Simulation summary

formula & symmetry & case & method & remark & result \\
\hline
MoW2 & P-3m1, #164 & - & GGA-PBE & - & N(E) within ~0.2 eV of EF 0.490 states/eV per atom; ⟨vF⟩ 7.863 10⁵ m/s \\
GaAl4As5 & I-4 & on the lattice of GaAl4P5 & RPBE & - & computed minimum direct band gap 1.891 eV \\
AgHgBrI & P3m1, #156 & at 3 gigapascals & PBE+D3(BJ) & - & relative volume change -10.10 % \\
FeHfB & P-62m, #189 & - & GGA-PBEsol & - & N(E) within ~0.2 eV of EF 0.474 states/eV per atom \\
In2TaSc & Cmmm, #65 & - & GGA-PBEsol & - & N(E) within ~0.4 eV of EF 0.658 states/eV per atom \\
Sn5CdO6 & Cmm2, #35 & - & rev-vdW-DF2 & - & formation energy per atom -1.36 eV/atom \\
Cu2Cd3MgO6 & P3m1, #156 & -0.8% equibiaxial strain in (0001) & GGA-PBEsol & - & average volume per atom 13.3 A^3/atom \\
Ru3VZr2Si3 & Amm2, #38 & - & SCAN & doubtful: it includes the strain energy of another functional's geometry & formation energy per atom -0.84 eV/atom \\